Computed values

We ran r2SCAN meta-GGA on Ca5Ag4Zn (P4/mmm) and found that its compression modulus is 40 GPa.